A neutral Te vacancy in Mg2HgTe3 (Cc) was studied in r²SCAN+rVV10, where its change in net spin moment caused by a single vacancy equals 0.00 Bohr magnetons.

A neutral missing Ca atom (v_Ca) in anti-K2NiF4-type Ca4Bi2O was studied in r²SCAN+rVV10, where its change in net spin moment caused by a single vacancy equals 0.00 Bohr magnetons.

Within DFT-r2SCAN, a neutral missing O atom (v_O) in Sc3GaO6 (P1) is found to have a change in net spin moment caused by a single vacancy of 0.00 Bohr magnetons.

Within DFT-r2SCAN, a neutral missing Ba atom (v_Ba) in BaAg (Pnma) is found to have a change in net spin moment caused by a single vacancy of 0.00 Bohr magnetons.

A neutral missing Sr atom (v_Sr) in ordered Sr0.5Ca0.5O2 (C2) was studied in DFT-r2SCAN, where its change in net spin moment caused by a single vacancy equals 2 Bohr magnetons.

Within DFT-r2SCAN, a neutral missing N atom (v_N) in ordered Ga0.75Al0.25N (Pmn21) is found to have a change in net spin moment caused by a single vacancy of 1 Bohr magnetons.

Within DFT-r2SCAN, a neutral missing O atom (v_O) in K2Mo3O10 (C2/c) is found to have a change in net spin moment caused by a single vacancy of 2 Bohr magnetons.

Within DFT-r2SCAN, a neutral O vacancy in In3AlO6 (Ia-3) is found to have a change in net spin moment caused by a single vacancy of 0.00 Bohr magnetons.

A neutral O vacancy in PbBi2NiO6 (P21/c) was studied in r²SCAN+rVV10, where its change in net spin moment caused by a single vacancy equals 0.00 Bohr magnetons.

Within DFT-r2SCAN, a neutral N vacancy in eta-Hf3N2 (R-3m) is found to have a change in net spin moment caused by a single vacancy of 0.00 Bohr magnetons.

A neutral Si vacancy in Zn2SiO4 (R-3) was studied in DFT-r2SCAN, where its change in net spin moment caused by a single vacancy equals 0.00 Bohr magnetons.

Within DFT-r2SCAN, a neutral missing Cr atom (v_Cr) in Mn2AlCr3S8 (R-3m) is found to have a change in net spin moment caused by a single vacancy of 5.97 Bohr magnetons.

A neutral missing O atom (v_O) in Pd2InO4 (I41/a) was studied in DFT-r2SCAN, where its change in net spin moment caused by a single vacancy equals 0.00 Bohr magnetons.

Within DFT-HSE06, a neutral missing O atom (v_O) in Y4Zr3O12 (P-1) is found to have a change in net spin moment caused by a single vacancy of 0.00 Bohr magnetons.

A neutral missing O atom (v_O) in bixbyite Sc2O3 was studied in DFT-r2SCAN, where its change in net spin moment caused by a single vacancy equals 0.00 Bohr magnetons.

Within r²SCAN+rVV10, a neutral Mo vacancy in MgMo3S4 (P-1) is found to have a change in net spin moment caused by a single vacancy of 0.00 Bohr magnetons.

Within DFT-r2SCAN, a neutral missing Mn atom (v_Mn) in MnPt5Ge (P4/mmm) is found to have a change in net spin moment caused by a single vacancy of -4.8 Bohr magnetons.

Within DFT-r2SCAN, a neutral missing Ca atom (v_Ca) in Ca4Sb2Te (I-42d) is found to have a change in net spin moment caused by a single vacancy of 1.04 Bohr magnetons.

A neutral missing Se atom (v_Se) in ordered CdTe0.75Se0.25 (I-42m) was studied in r²SCAN+rVV10, where its change in net spin moment caused by a single vacancy equals 0.00 Bohr magnetons.

Within DFT-r2SCAN, a neutral missing S atom (v_S) in BaPr2ZnS5 (I4/mcm) (remark: unsure; 4f moments left out) is found to have a change in net spin moment caused by a single vacancy of 0.00 Bohr magnetons.

Within DFT-r2SCAN, a neutral O vacancy in NaLa2IrO6 (P21/c) is found to have a change in net spin moment caused by a single vacancy of 0.00 Bohr magnetons.

A neutral missing Al atom (v_Al) in La3Au4Al4 (Immm) was studied in DFT-r2SCAN, where its change in net spin moment caused by a single vacancy equals 0.00 Bohr magnetons.

A neutral N vacancy in Ti4TaN4 (I4/m) was studied in DFT-r2SCAN, where its change in net spin moment caused by a single vacancy equals 0.00 Bohr magnetons.

A neutral Zn vacancy in Ca3Ag3Zn8 (Immm) was studied in r²SCAN+rVV10, where its change in net spin moment caused by a single vacancy equals 0.00 Bohr magnetons.